Simulation summary

DFT-PBE predicts that a nanosheet of PbSnS2 (ε_biax = +0.75% in plane) has a theoretical band gap of 1.52 eV.

DFT (LDA) predicts that rhombohedral Sn2Ge2SSe3 in R-3m (+2.4% (0001) biaxial strain, out-of-plane dimension fixed) has a theoretical band gap of 0.00 eV.